First-principles data

| crystal | system | theory | remark | result |
|---|---|---|---|---|
| monoclinic hafnium dioxide | substitutional In on the Hf site adjacent to interstitial H (In<sub>Hf</sub>–H<sub>i</sub>), charge +1, spin 1/2, about C1 symmetry, nucleus: In with 6 O at 2.07 to 2.33 Å, part of the defect, 2.51 Å from the atom with the most spin | PBEsol on HSE06 geometries | - | C<sub>Q</sub>(¹¹⁵In) 135 MHz; Voronoi spin population of the atom 0.003 electrons |
| cubic indium sesquioxide | substitutional Be on the In site (Be<sub>In</sub>), charge +1, spin 1, on the In site with 6 O at a mean 2.19 Å, about C1 symmetry, nucleus: In with 6 O at 2.14 to 2.32 Å, 2.14 Å from the atom with the most spin | r2SCAN on HSE06 geometries | a lower, rearranged state exists; the sign means little, as η is near 1 | C<sub>Q</sub>(¹¹⁵In) 60.0 MHz |